crystal; space group; case; theory; magnetic moment [μB/atom]
Fe4NiGa2; R-3m; (0001) biaxial strain, ε = +0.75%; GGA-PBEsol; 1.19